Computed values

Task: estimate the r²SCAN+U result for GaNiF6 (R-3, #148).
Answer: mean Ni on-site force constant 369 N/m, mean Ga on-site force constant 326 N/m and mean F on-site force constant 143 N/m

Q: What does HSE06 with spin–orbit coupling give for hole transport in In2CuAgTe4 (I-4, #82)?
A: The Seebeck coefficient (1e+18 cm⁻³ doping, 600 K) is 537 uV/K, the Seebeck coefficient (1e+19 cm⁻³ doping, 600 K) is 341 uV/K, the Seebeck coefficient (1e+20 cm⁻³ doping, 600 K) is 161 uV/K and the Seebeck coefficient (1e+21 cm⁻³ doping, 600 K) is 59 uV/K.

Task: estimate the DFT-r2SCAN result for Li2GeO3 (lithium metagermanate) (Cmc21, #36).
Answer: mean Li on-site force constant 77 N/m, mean Ge on-site force constant 596 N/m and mean O on-site force constant 256 N/m

Q: What does r²SCAN with spin–orbit coupling give for ScY5N6 (C2/m, #12) (remark: The undoped crystal's own electrons and holes change the coefficient by 10 μV/K or more up to 10¹⁸ per cm³ at 600 K and up to 10¹⁹ at 900 K, and the second set's often at heavier doping and lower temperature too. Those values, of which some even have their sign reversed, hang on the gap, and on giving electrons and holes the same relaxation time. r2SCAN usually makes a gap too narrow. HSE06 gives these bands a gap of 1.05 eV)?
A: The thermopower of the undoped material at 300 K assuming DOS-proportional scattering is -639 uV/K, the thermopower of the undoped material at 600 K assuming DOS-proportional scattering is -377 uV/K and the thermopower of the undoped material at 900 K assuming DOS-proportional scattering is -279 uV/K.

Task: estimate the DFT-r2SCAN result for NbBaF7 (P21/m, #11).
Answer: strongest IR peak position 509 cm^-1, integrated molar absorption coefficient of the strongest IR band 716 km/mol, total integrated IR intensity 2958 km/mol and largest ωLO among the polar modes 671 cm^-1

Task: estimate the r²SCAN+rVV10 result for BiSeBr (bismuth selenide bromide) (Pnma, #62) (at 300 K).
Answer: κph 1.0 W/mK, phonon thermal conductivity of the isotopically pure crystal 1.1 W/mK, lattice thermal conductivity of a polycrystal with 100 nm grains 0.83 W/mK, thermal diffusivity α (lattice only) 0.77 mm²/s, constant-volume heat capacity 1.36 MJ/(m³ K) and heat-capacity-weighted anharmonic linewidth (% of frequency) 3.2

Q: What does HSE06 with spin–orbit coupling give for WZ indium monophosphide?
A: The ni(900 K) is 1.8e+15 cm^-3.

Q: What does DFT-r2SCAN give for MgTiN2 (Pnma) (at 300 K)?
A: The phonon frequency at which cumulative κ_lat reaches 50% of the total is 91 cm^-1 and the phonon frequency at which cumulative κ_lat reaches 90% of the total is 276 cm^-1.